Calculated properties

Within HISS, a near-interface Ga vacancy in an a-Al2O3/a-InGa3Zn2O8 stack (2.2 Å into the amorphous InGa3Zn2O8 from interface 1) (remark: one site in one model; the defect moves or rebonds away from this site; includes a wider rearrangement of the stack; the same calculation in HSE06 missed its lab check) is found to have a trap energy ET − EV for the -1/-3 transition, with respect to the a-InGa3Zn2O8 valence band of 2.32 eV. MgAg2In (space group Fm-3m, cubic) ((110) top surface, current in that plane and perpendicular to [1-10], single crystal with fully diffuse surfaces) was studied in r²SCAN + a Boltzmann size-effect model (remark: not checked against measurements; its bulk resistivity comes from a calculation that missed its lab check; the lattice has imaginary phonons at 295 K in one or more functionals), where its thin-film resistivity at 295 K and 5 nm thickness equals 14.5 μΩ cm, its thin-film resistivity at 295 K and 10 nm thickness equals 10.8 μΩ cm and its thin-film resistivity at 295 K and 20 nm thickness equals 8.69 μΩ cm. An O vacancy (charge +1; the missing O was bonded to 3 In and 1 Ga; nearest metals Ga at 1.9 Å, In at 2.3 Å, In at 2.6 Å, In at 2.6 Å and Ga at 3.2 Å) in amorphous oxide with a metal composition of In:Ga:Zn = 1:4:1 was studied in LAK on r²SCAN geometries (remark: not checked against measurements; a learned potential made the glass; this form is never the stable one in HSE06), where its standard deviation of the full EPR spectrum due to In, Ga and H hyperfine splittings equals 90.6 mT, its rms EPR linewidth ΔB_rms (whole pattern, In, Ga and H hyperfine structure, top-contributing nucleus left out) equals 62.9 mT and its spin participation ratio (as a fraction of a cell of about 170 atoms) equals 0.059. A substitutional zirconium impurity at the niobium site (Zr(Nb)) in ζ-Nb2O5 was studied in DD-RSH-CAM (remark: less sure for a partly filled d or f shell; this method missed its lab check), where its acceptor ionization energy (−/0) equals 1.71 eV and its acceptor level (−/0) below Ec equals 3.25 eV. Within r²SCAN+rVV10//rev-vdW-DF2, Ru(cyclo[C(CH(CH3)2)CHCHC(CH2)CHCH])(tmm) adsorbed on Ru(0001) (tmm: trimethylenemethane) (remark: the same calculation in rev-vdW-DF2 missed its lab check) is found to have a reaction energy of formation from solid ruthenium, gaseous CH4 and gaseous H2 of 10.91 eV. Within r²SCAN+rVV10, a free-standing (101) film of 8 cation layers cut from polar orthorhombic (Pca21) ZrO2 (polar axis c, 1×2 cell, with 1 × (OH⁻ added on the positive face and H⁺ added on the negative face) per 74 Å² cell) (remark: not checked against measurements; sensitive to the arrangement of H) is found to have a vacuum level difference between the polar faces (positive minus negative) of -0.83 eV and an ionisation energy change ΔIE from the bare film (bulk band-edge reference, two-face average) of -0.28 eV. hexagonal Ni3Sn ((0001) top surface, current along [11-20], single crystal with fully diffuse surfaces) was studied in r²SCAN + a Boltzmann size-effect model (remark: not checked against measurements; its bulk resistivity comes from a calculation that missed its lab check), where its resistivity of a 5 nm wide square wire at 295 K equals 62.6 μΩ cm, its resistivity of a 10 nm wide square wire at 295 K equals 39.9 μΩ cm and its resistivity of a 20 nm wide square wire at 295 K equals 28.2 μΩ cm. Within r²SCAN, an O atom (bonded to 1 In, 1 Ga and 1 Zn; 3.02 Å from the defect) at interstitial H (charge -1; as H on metal; nearest metals Zn at 1.6 Å, Zn at 2.0 Å, Zn at 2.5 Å, Zn at 2.7 Å and Zn at 3.1 Å) in amorphous In-Ga-Zn oxide (In:Ga:Zn = 1:1:4) (remark: such values missed their lab check; a learned potential made the glass; usually not the lowest form at this charge) is found to have a ¹⁷O quadrupolar coupling constant C_Q of 5.00 MHz and a η (EFG) of 0.81. Within r²SCAN on HSE06 geometries, the nitrogen–vacancy complex (N(O)–Va(Zn)) in wurtzite ZnO (charge +1, spin 1, about C1 symmetry, nucleus: Zn with 3 O at 1.93 to 1.96 Å and 1 N at 2.19 Å, 2.19 Å from the atom with the most spin) is found to have a quadrupole coupling constant of ⁶⁷Zn of 27.4 MHz and an integrated spin magnetization in the atom's Voronoi volume of 0.055 electrons. gaseous TiCl2(OH) (name: dichloro(hydroxo)titanium) was studied in binary-encounter-Bethe (BEB) theory on Hartree-Fock orbitals with an ωB97M-V threshold (remark: not checked against measurements; Hartree-Fock's electronic state may differ from DFT's), where its total electron ionization (EI) cross-section maximum equals 11.6 Å² and its energy of the electron-impact ionisation cross-section maximum equals 74 eV. the gas-phase reaction CH2CHI → C2H2 + HI was studied in PBE0-D3(BJ) (remark: the same calculation in ωB97M-V missed its lab check on main-group barriers), where its one-step enthalpy of activation, 298 K equals 257.8 kJ mol⁻¹ and its ΔS‡(298 K, 1 bar), single step equals 23 J/(mol K). Within scalar-relativistic r²SCAN, an isolated pair of neutral Cd and Ir atoms (lowest electronic state found) is found to have a relative energy E_rel of the second-lowest vs. the lowest electronic configuration found at 0.4 Å of 0.04 eV, a relative energy E_rel of the second-lowest vs. the lowest electronic configuration found at 0.45 Å of 0.33 eV, a relative energy E_rel of the second-lowest vs. the lowest electronic configuration found at 0.8 Å of 0.94 eV, a relative energy E_rel of the second-lowest vs. the lowest electronic configuration found at 0.9 Å of 0.33 eV, a relative energy E_rel of the second-lowest vs. the lowest electronic configuration found at 1 Å of 0.12 eV and a relative energy E_rel of the second-lowest vs. the lowest electronic configuration found at 1.1 Å of 0.17 eV. O at the asymmetric 35.4° grain boundary (1 -4 1)/(-11 -4 5) (Σ27) in bcc Mo (lowest arrangement found, 6.33 solute atoms per nm²) was studied in PBEsol + Landauer transport (remark: the same calculation in r2SCAN missed its lab check on pure metals' clean boundaries; the solute changed the boundary's structure), where its increase in resistance-area product over the clean boundary equals 0.258 fΩ m², its Sharvin-corrected specific resistance equals 1.17 fΩ m², its mean electron reflection probability for incidence from the (1 -4 1) grain equals 59.8 %, its mean electron reflection probability for incidence from the (-11 -4 5) grain equals 59.2 % and its Landauer conductance per unit area equals 0.5101 ×10¹⁵ S/m². the reaction iPr-dad* → CH3CH(CH3)NCHCHNC(CH3)CH3* + H* on Ni/Si-terminated NiSi(111) (iPr-dad: 1,4-diisopropyl-1,4-diazabutadiene) was studied in harmonic transition-state theory on optB88-vdW//rev-vdW-DF2 (remark: the same calculation in rev-vdW-DF2 missed its lab check on barriers), where its base-10 logarithm of the reactive sticking coefficient at 300 °C equals 0.0. gaseous RhCp(CO)(PF3)⁺ (doublet, cation of: carbonyl(cyclopentadienyl)(trifluorophosphine)rhodium) was studied in ωB97X-D3(BJ), where its Hirshfeld spin population on the carbonyl ligand equals 0.06 and its Hirshfeld spin population on the trifluorophosphine ligand equals 0.05. Re2N (space group P6_3/mmc, hexagonal) (r2SCAN structure) was studied in GGA-PBEsol, where its average carrier speed at the Fermi level equals 6.28 ×10⁵ m/s. One CO molecule in densified amorphous SiO2 (at one cell's bottleneck, in a ring of 7 Si and 7 O atoms, centred 1.92 Å from the nearest atom of the undisturbed glass, closest contact O to O 2.35 Å, at the transition state) was studied in r²SCAN+rVV10 (remark: the glass is a bond-switching model), where its q_Bader(molecule) equals -0.04 e, its bond length of the molecule equals 1.137 Å, its max. glass-atom displacement equals 0.49 Å and its deformation energy of the glass equals 1.08 eV. An O atom (bonded to 3 Ga at 1.87 to 1.96 Å) in amorphous oxide with a metal composition of In:Ga:Zn = 1:3:2 (defect-free, quenched sample 7) was studied in LAK on r²SCAN geometries (remark: such values missed their lab check; a learned potential made the glass), where its ¹⁷O quadrupolar coupling constant C_Q equals 4.48 MHz. Within DD-r²SCAN, niobium at a substitutional site (Nb(Si)) in diamond cubic Si (in its lowest form at each charge) is found to have a relaxation volume for q = -1, EF at the VBM of 9.9 Å3, an Ω_rel for q = -1 with EF at the conduction-band minimum of 12.6 Å3, a strain derivative of the defect formation energy, dE_f/dε, for biaxial tension in the (001) plane, q = -1, EF at the VBM of -77 meV/% and a strain sensitivity of the charged-state formation energy at the VBM, q = -1, uniaxial tensile stress along [110], signed per unit tensile strain of -36 meV/%. The reaction [C2H5O]* + Mo(PhEt)2 → [C2H5O]Mo(PhEt)* + PhEt (Mo(PhEt)2 = bis(ethylbenzene)molybdenum) at a full inhibitor layer of ethanol (bound by EtOH → C2H5O* + ½ H2; 6.7 per nm²), less one molecule per cell, on pristine TiN(100) (1.78 nm² cell, gas at 10 Pa) was studied in transition-state theory on optB88-vdW//r²SCAN+rVV10 (remark: not checked against measurements; an unconfirmed saddle; the separated products may be too high; with estimated vibrations), where its log10 of the net rate per site in s⁻¹ at 150 °C, ignoring competing reactions equals -18.7, its log10 of the net rate per site in s⁻¹ at 250 °C, ignoring competing reactions equals -15.5 and its log10 of the net rate per site in s⁻¹ at 350 °C, ignoring competing reactions equals -13.3. An O atom (bonded to 3 In and 1 Ga at 1.86 to 2.44 Å) in amorphous oxide with a metal composition of In:Ga:Zn = 5:1:3 (defect-free, quenched sample 2) was studied in HSE06 on r²SCAN geometries (remark: such values missed their lab check; a learned potential made the glass; the sign means little, as η is near 1), where its ¹⁷O quadrupolar coupling constant C_Q equals 3.22 MHz. Within r²SCAN, an extra Na atom in amorphous Si4O5N2 (charge +1, mean over cells) (remark: a learned potential made the glass) is found to have a Q_Bader(Na) at the initial minimum of the migration path of 0.93 e, a total magnetic moment in the initial state of migration of 0 Bohr magnetons, a nearest-neighbor distance of Na in the initial state of migration of 2.49 Å and an E_strain(IS) of the amorphous host, migration of 0.27 eV. Within rev-vdW-DF2, a SnS2 monolayer on a polar single-layer CuInP2Se6 substrate (√3×√3 on 1×1 cells, rotated by 30°, the polar layer strained to fit, as the polar layer's dipole switches from away from SnS2 to toward it) (remark: not checked against measurements) is found to have an area-normalized energy change of -0.55 meV/Å^2, a change in electrostatic potential difference (top vacuum minus bottom vacuum) of 0.566 V, a VBO change (SnS2 edge minus polar-layer edge) of -0.250 eV and a change in the atom-averaged electrostatic potential difference V(SnS2) − V(polar layer) of 0.250 V. Within r²SCAN, an O atom (neighbours Ga at 1.91 Å (which has 3 O), Zn at 1.93 Å (4 O), Zn at 2.02 Å (3 O), Zn at 2.09 Å (4 O); 2.68 Å from the defect) at an O vacancy holding one H (charge -1; as H on metal; the missing O was bonded to 1 In, 1 Ga and 1 Zn; nearest metals In at 1.5 Å, Ga at 1.7 Å, Zn at 1.9 Å, Zn at 3.4 Å and Zn at 3.4 Å) in a-InGaZnO4 at a low density of 5.24 g/cm³ (remark: not checked against measurements; a learned potential made the glass; metals trap two of the electrons, and in HSE06 such forms are almost never as stable as charge +1; without the cell's charged background, about 0.2 eV higher per unit of positive charge; with the core hole its sign may differ) is found to have an initial-state ΔBE(O 1s) vs. the O mean in the defect-free film of 0.43 eV and an initial-state O 1s core-level shift (CLS) from the same atom's binding energy in the pristine structure of 0.33 eV. Within ωB97M(2)//PBE0-D3(BJ), gaseous Mo(iPr-amd)3 (iPr-amd: N,N'-diisopropylacetamidinato) is found to have a ΔE(BS doublet − quartet) of 85.9 kJ mol⁻¹. Within r²SCAN, hexagonal wurtzite Al0.75Sc0.25N with a cation-site Si fraction of 4.17% and an anion-site C fraction of 4.17% (stress-free, one quasi-random Al34Sc12Si2C2N46 cell) is found to have a longitudinal sound velocity v33^D of 9.34 km/s. An O atom (bonded to 3 Ga; 3.12 Å from the defect) at an O vacancy holding one H (charge +1; as H on metal; the missing O was bonded to 3 Ga; nearest metals Ga at 1.8 Å, Ga at 2.0 Å, Ga at 2.3 Å, Ga at 3.3 Å and Zn at 3.4 Å) in amorphous gallium-zinc oxide (2:1 Ga:Zn) was studied in r²SCAN (remark: not checked against measurements; a learned potential made the glass; without the cell's charged background, about 0.2 eV higher per unit of positive charge; with the core hole its sign may differ), where its initial-state ΔBE(O 1s) vs. the O mean in the defect-free film equals 0.57 eV and its initial-state O 1s core-level shift (CLS) from the same atom's binding energy in the pristine structure equals 0.01 eV. Within PBE0-D3(BJ), the gas-phase reaction SnCl3(OEt) → SnHCl3 + MeCHO (remark: not checked against measurements) is found to have a reaction enthalpy at 298 K of 85.4 kJ mol⁻¹ and a reaction entropy at 298 K and 1 bar of 164 J/(mol K). Within r²SCAN, a Zn atom (bonded to 4 O at 1.95 to 2.03 Å) in amorphous oxide with a metal composition of In:Ga:Zn = 1:3:6 (defect-free, quenched sample 3) (remark: such values missed their lab check; a learned potential made the glass) is found to have a C_Q(⁶⁷Zn) of 15.8 MHz and a η (EFG) of 0.18. Within r²SCAN, C-doped GaAs (F-43m, 6.9×10²⁰ cm⁻³, 3.12% of Ga sites substituted) (periodic array of neutral dopants, at the undoped r2SCAN lattice, no spin-orbit coupling) (remark: not checked against measurements; its carriers are neither clearly free nor bound) is found to have an undoped-host L-valley offset EL − Ec of 0.409 eV. Within r²SCAN, S substituting for Si at the Σ9 (221)[1-10] symmetric tilt grain boundary in fluorite CoSi2 (0.79 solute atoms per nm²) (remark: not checked against measurements) is found to have an E_seg at the most stable site vs. the same site type in bulk CoSi2 (negative if bound) of -0.81 eV. Within binary-encounter-Bethe (BEB) theory on Hartree-Fock orbitals with an ωB97M-V threshold, gaseous MoMe3 (name: trimethylmolybdenum) (remark: not checked against measurements; Hartree-Fock's electronic state may differ from DFT's) is found to have a total electron ionization (EI) cross-section maximum of 14.8 Å² and an energy of the electron-impact ionisation cross-section maximum of 70 eV.